Compound & Case & Method & Remark & Result \\
\hline
Mo(NMe2)4 adsorbed on α-cristobalite SiO2(101) with 4.9 single silanols per nm² & not dissociated, surface concentration 0.61E14 cm-2 & r²SCAN+rVV10 & - & energy cost of deforming the surface to its adsorbed geometry 0.22 eV; distortion energy of the adsorbate, E$_{dist}$,ads 0.11 eV; interaction energy of the strained adsorbate and surface in the distortion/interaction analysis -1.27 eV; nonlocal dispersion component of E$_{ads}$ -0.48 eV \\
Mo(CO)₆ adsorbate on the unpassivated Ta-terminated θ-TaN(0001) surface & undissociated, 1.12 molecules/nm² & r²SCAN+rVV10 & the program warned about an electronic state; partly dissociated, with a bond stretched by over 18%; the surface is metastable, as it has a lower form; at best metastable, as a reacted form is lower in r2SCAN+rVV10 & energy cost of deforming the surface to its adsorbed geometry 1.00 eV; distortion energy of the adsorbate, E$_{dist}$,ads 12.74 eV; interaction energy of the strained adsorbate and surface in the distortion/interaction analysis -22.09 eV; nonlocal dispersion component of E$_{ads}$ -1.19 eV \\
BuPO3H2 adsorbed on Mo(110), with half a layer of O in threefold hollows (2×1) & not dissociated, surface concentration 0.55E14 cm-2 & r²SCAN+rVV10 & at best metastable, as a reacted form is lower in r2SCAN+rVV10 & energy cost of deforming the surface to its adsorbed geometry 0.25 eV; distortion energy of the adsorbate, E$_{dist}$,ads 0.72 eV; interaction energy of the strained adsorbate and surface in the distortion/interaction analysis -3.43 eV; nonlocal dispersion component of E$_{ads}$ -0.72 eV \\
atomic Br adsorbed on fluorinated α-Al2O3(0001), with 15.3 bridging F per nm² & coverage 0.73 per nm² & r²SCAN+rVV10 & - & energy cost of deforming the surface to its adsorbed geometry 0.00 eV; interaction energy of the strained adsorbate and surface in the distortion/interaction analysis -0.16 eV; nonlocal dispersion component of E$_{ads}$ -0.10 eV; ZPE change on adsorption 0.00 eV \\
O$_{3}$ adsorption complex on OH-covered amorphous InGaZnO$_{4}$, with 6.9 OH groups/nm² & not dissociated, surface concentration 0.86E14 cm-2 & r²SCAN+rVV10 & one small patch, and a learned potential made the glass; the surface is metastable, as it has a lower form; a bond of the surface opens & energy cost of deforming the surface to its adsorbed geometry 2.72 eV; distortion energy of the adsorbate, E$_{dist}$,ads 0.95 eV; interaction energy of the strained adsorbate and surface in the distortion/interaction analysis -4.52 eV; nonlocal dispersion component of E$_{ads}$ -0.23 eV; ZPE change on adsorption 0.05 eV; top harmonic vibrational wavenumber of the adsorbate 940 cm-1 \\
aniline adsorbed on Si(111), with one H on each top Si atom & not dissociated, surface concentration 0.87E14 cm-2 & r²SCAN+rVV10 & - & energy cost of deforming the surface to its adsorbed geometry 0.00 eV; distortion energy of the adsorbate, E$_{dist}$,ads 0.00 eV; interaction energy of the strained adsorbate and surface in the distortion/interaction analysis -0.40 eV; nonlocal dispersion component of E$_{ads}$ -0.28 eV \\
Si(OMe)4 adsorbed on bare Cu(111) & not dissociated, surface concentration 1.14E14 cm-2 & r²SCAN+rVV10 & - & energy cost of deforming the surface to its adsorbed geometry 0.05 eV; distortion energy of the adsorbate, E$_{dist}$,ads 0.16 eV; interaction energy of the strained adsorbate and surface in the distortion/interaction analysis -1.25 eV; nonlocal dispersion component of E$_{ads}$ -0.66 eV \\
(2,4-dimethylpentadienyl)(ethylcyclopentadienyl)ruthenium adsorbed on Ru(0001), with a quarter layer of O in hcp hollows (2×2) & coverage 0.99 per nm², intact & r²SCAN+rVV10 & - & energy cost of deforming the surface to its adsorbed geometry 0.08 eV; distortion energy of the adsorbate, E$_{dist}$,ads 0.92 eV; interaction energy of the strained adsorbate and surface in the distortion/interaction analysis -2.54 eV; nonlocal dispersion component of E$_{ads}$ -1.03 eV \\
Ru(EtCp)2 adsorbed on bare Ge(100), with buckled dimers (p(2×2)) & not dissociated, surface concentration 0.78E14 cm-2 & r²SCAN+rVV10 & - & energy cost of deforming the surface to its adsorbed geometry 0.65 eV; distortion energy of the adsorbate, E$_{dist}$,ads 0.53 eV; interaction energy of the strained adsorbate and surface in the distortion/interaction analysis -2.31 eV; nonlocal dispersion component of E$_{ads}$ -0.80 eV \\
acetic acid adsorbed on fluorinated β-Ga2O3(010), with 2.9 terminal F and 8.7 bridging F per nm² & coverage 0.73 per nm², intact & r²SCAN+rVV10 & the surface is metastable, as it has a lower form & energy cost of deforming the surface to its adsorbed geometry 0.52 eV; distortion energy of the adsorbate, E$_{dist}$,ads 0.20 eV; interaction energy of the strained adsorbate and surface in the distortion/interaction analysis -2.61 eV; nonlocal dispersion component of E$_{ads}$ -0.31 eV \\
Ta(NMe2)5 adsorbed on β-Si3N4(0001) with 6.0 F and 6.0 NH per nm² & not dissociated, surface concentration 0.67E14 cm-2 & r²SCAN+rVV10 & - & energy cost of deforming the surface to its adsorbed geometry 0.01 eV; distortion energy of the adsorbate, E$_{dist}$,ads 0.04 eV; interaction energy of the strained adsorbate and surface in the distortion/interaction analysis -0.78 eV; nonlocal dispersion component of E$_{ads}$ -0.61 eV \\
XeF$_{2}$/hydroxylated anatase TiO$_{2}$(001), terminal OH density 4.7 nm⁻² & not dissociated, surface concentration 0.78E14 cm-2 & r²SCAN+rVV10 & the real surface's reconstruction is left out; at best metastable, as a reacted form is lower in r2SCAN+rVV10 & energy cost of deforming the surface to its adsorbed geometry 0.18 eV; distortion energy of the adsorbate, E$_{dist}$,ads 0.02 eV; interaction energy of the strained adsorbate and surface in the distortion/interaction analysis -0.79 eV; nonlocal dispersion component of E$_{ads}$ -0.25 eV; ZPE change on adsorption 0.02 eV; top harmonic vibrational wavenumber of the adsorbate 510 cm-1 \\
AlMe2Cl adsorbed on fluorinated monoclinic ZrO2(-111), with 18.0 F per nm² & not dissociated, surface concentration 0.75E14 cm-2 & r²SCAN+rVV10 & the surface is metastable, as it has a lower form; at best metastable, as a reacted form is lower in r2SCAN+rVV10; a bond of the surface opens & energy cost of deforming the surface to its adsorbed geometry 1.00 eV; distortion energy of the adsorbate, E$_{dist}$,ads 0.60 eV; interaction energy of the strained adsorbate and surface in the distortion/interaction analysis -3.05 eV; nonlocal dispersion component of E$_{ads}$ -0.41 eV \\
AlMe2Cl adsorbed on fluorinated bixbyite Y2O3(111), with 3.1 bridging F per nm² & coverage 0.52 per nm², intact & r²SCAN+rVV10 & - & energy cost of deforming the surface to its adsorbed geometry 0.47 eV; distortion energy of the adsorbate, E$_{dist}$,ads 0.80 eV; interaction energy of the strained adsorbate and surface in the distortion/interaction analysis -4.30 eV; nonlocal dispersion component of E$_{ads}$ -0.38 eV \\
H2 adsorbed on hydroxylated wurtzite ZnO(0001), with 5.6 bridging OH per nm² & coverage 0.92 per nm², intact & r²SCAN+rVV10 & the slab has an unscreened polarization field & energy cost of deforming the surface to its adsorbed geometry 0.00 eV; distortion energy of the adsorbate, E$_{dist}$,ads 0.00 eV; interaction energy of the strained adsorbate and surface in the distortion/interaction analysis -0.10 eV; nonlocal dispersion component of E$_{ads}$ -0.05 eV; ZPE change on adsorption 0.05 eV; top harmonic vibrational wavenumber of the adsorbate 4325 cm-1 \\
SiH(NMe2)3 adsorbed on TiN(111), with a full layer of NH in the places of the next N & not dissociated, surface concentration 1.08E14 cm-2 & r²SCAN+rVV10 & an idealized termination & energy cost of deforming the surface to its adsorbed geometry 0.02 eV; distortion energy of the adsorbate, E$_{dist}$,ads 0.04 eV; interaction energy of the strained adsorbate and surface in the distortion/interaction analysis -0.72 eV; nonlocal dispersion component of E$_{ads}$ -0.56 eV \\
F$_{2}$ adsorbed on 4H-SiC(0001) with monolayer H termination of the top Si atoms & not dissociated, surface concentration 1.02E14 cm-2 & r²SCAN+rVV10 & at best metastable, as a reacted form is lower in r2SCAN+rVV10 & energy cost of deforming the surface to its adsorbed geometry 0.00 eV; distortion energy of the adsorbate, E$_{dist}$,ads 0.00 eV; interaction energy of the strained adsorbate and surface in the distortion/interaction analysis -0.09 eV; nonlocal dispersion component of E$_{ads}$ -0.06 eV; ZPE change on adsorption 0.01 eV; top harmonic vibrational wavenumber of the adsorbate 1018 cm-1 \\
BuOH adsorbed on bare W(110) & not dissociated, surface concentration 0.88E14 cm-2 & r²SCAN+rVV10 & - & energy cost of deforming the surface to its adsorbed geometry 0.10 eV; distortion energy of the adsorbate, E$_{dist}$,ads 0.06 eV; interaction energy of the strained adsorbate and surface in the distortion/interaction analysis -1.53 eV; nonlocal dispersion component of E$_{ads}$ -0.47 eV \\
TaF$_{5}$ on fluorinated monoclinic HfO$_{2}$($\bar{1}$11) with 18.3 F/nm² & not dissociated, surface concentration 0.76E14 cm-2 & r²SCAN+rVV10 & the surface is metastable, as it has a lower form; a bond of the surface opens & energy cost of deforming the surface to its adsorbed geometry 2.73 eV; distortion energy of the adsorbate, E$_{dist}$,ads 1.36 eV; interaction energy of the strained adsorbate and surface in the distortion/interaction analysis -5.65 eV; nonlocal dispersion component of E$_{ads}$ -0.46 eV; ZPE change on adsorption 0.04 eV; top harmonic vibrational wavenumber of the adsorbate 753 cm-1 \\
(2,4-dimethylpentadienyl)(ethylcyclopentadienyl)ruthenium adsorbed on bare α-MoO3(010) & not dissociated, surface concentration 0.77E14 cm-2 & r²SCAN+rVV10 & electrons probably enter the slab's conduction band, so it's sensitive to the cell and method & energy cost of deforming the surface to its adsorbed geometry 1.05 eV; distortion energy of the adsorbate, E$_{dist}$,ads 1.16 eV; interaction energy of the strained adsorbate and surface in the distortion/interaction analysis -3.32 eV; nonlocal dispersion component of E$_{ads}$ -0.74 eV \\
CF$_{3}$COOH/monoclinic WO$_{3}$(001) adsorption system, bare surface & not dissociated, surface concentration 0.92E14 cm-2 & r²SCAN+rVV10 & - & energy cost of deforming the surface to its adsorbed geometry 0.28 eV; distortion energy of the adsorbate, E$_{dist}$,ads 0.12 eV; interaction energy of the strained adsorbate and surface in the distortion/interaction analysis -1.70 eV; nonlocal dispersion component of E$_{ads}$ -0.35 eV \\
MeSH adsorbed on diamond(100)-(2×1), with one H on each dimer atom & coverage 0.99 per nm², intact & r²SCAN+rVV10 & - & energy cost of deforming the surface to its adsorbed geometry 0.00 eV; distortion energy of the adsorbate, E$_{dist}$,ads 0.00 eV; interaction energy of the strained adsorbate and surface in the distortion/interaction analysis -0.25 eV; nonlocal dispersion component of E$_{ads}$ -0.17 eV; ZPE change on adsorption 0.02 eV; top harmonic vibrational wavenumber of the adsorbate 3135 cm-1 \\
EtCOOH adsorbed on bare Ir(111) & not dissociated, surface concentration 0.98E14 cm-2 & r²SCAN+rVV10 & - & energy cost of deforming the surface to its adsorbed geometry 0.06 eV; distortion energy of the adsorbate, E$_{dist}$,ads 0.15 eV; interaction energy of the strained adsorbate and surface in the distortion/interaction analysis -1.27 eV; nonlocal dispersion component of E$_{ads}$ -0.37 eV \\
SiH$_{4}$/TaC(100), clean surface & not dissociated, surface concentration 0.78E14 cm-2 & r²SCAN+rVV10 & - & energy cost of deforming the surface to its adsorbed geometry 0.49 eV; distortion energy of the adsorbate, E$_{dist}$,ads 2.94 eV; interaction energy of the strained adsorbate and surface in the distortion/interaction analysis -4.60 eV; nonlocal dispersion component of E$_{ads}$ -0.28 eV; ZPE change on adsorption 0.04 eV; top harmonic vibrational wavenumber of the adsorbate 2165 cm-1 \\
Cr(CO)$_{6}$ on unpassivated, bare Co(0001) & not dissociated, surface concentration 1.19E14 cm-2 & r²SCAN+rVV10 & - & energy cost of deforming the surface to its adsorbed geometry 0.38 eV; distortion energy of the adsorbate, E$_{dist}$,ads 3.52 eV; interaction energy of the strained adsorbate and surface in the distortion/interaction analysis -5.98 eV; nonlocal dispersion component of E$_{ads}$ -0.95 eV \\
atomic H adsorbed on clean Ag(111) & adsorbate density 0.87 nm^-2 & r²SCAN+rVV10 & - & energy cost of deforming the surface to its adsorbed geometry 0.03 eV; interaction energy of the strained adsorbate and surface in the distortion/interaction analysis -2.26 eV; nonlocal dispersion component of E$_{ads}$ -0.04 eV; ZPE change on adsorption 0.14 eV; top harmonic vibrational wavenumber of the adsorbate 851 cm-1 \\
MoO$_{2}$Cl$_{2}$/GaN(10$\bar{1}$0), clean surface & not dissociated, surface concentration 1.01E14 cm-2 & r²SCAN+rVV10 & partly dissociated, with a bond stretched by over 18%; at best metastable, as a reacted form is lower in r2SCAN+rVV10 & energy cost of deforming the surface to its adsorbed geometry 1.23 eV; distortion energy of the adsorbate, E$_{dist}$,ads 3.06 eV; interaction energy of the strained adsorbate and surface in the distortion/interaction analysis -7.37 eV; nonlocal dispersion component of E$_{ads}$ -0.46 eV; ZPE change on adsorption 0.03 eV; top harmonic vibrational wavenumber of the adsorbate 1025 cm-1 \\
dicobalt hexacarbonyl tert-butylacetylene adsorbed on bare MgO(100) & coverage 0.71 per nm², intact & r²SCAN+rVV10 & - & energy cost of deforming the surface to its adsorbed geometry 0.05 eV; distortion energy of the adsorbate, E$_{dist}$,ads 0.05 eV; interaction energy of the strained adsorbate and surface in the distortion/interaction analysis -1.11 eV; nonlocal dispersion component of E$_{ads}$ -0.65 eV \\
SiH$_{2}$Cl$_{2}$ on the (0001) face of hydroxylated hexagonal La$_{2}$O$_{3}$ with 10.0 OH/nm² & not dissociated, surface concentration 0.83E14 cm-2 & r²SCAN+rVV10 & partly dissociated, with a bond stretched by over 18%; one of several forms of this termination; the surface is metastable, as it has a lower form; at best metastable, as a reacted form is lower in r2SCAN+rVV10; a bond of the surface opens & energy cost of deforming the surface to its adsorbed geometry 1.89 eV; distortion energy of the adsorbate, E$_{dist}$,ads 3.25 eV; interaction energy of the strained adsorbate and surface in the distortion/interaction analysis -7.19 eV; nonlocal dispersion component of E$_{ads}$ -0.33 eV; ZPE change on adsorption 0.04 eV; top harmonic vibrational wavenumber of the adsorbate 2292 cm-1 \\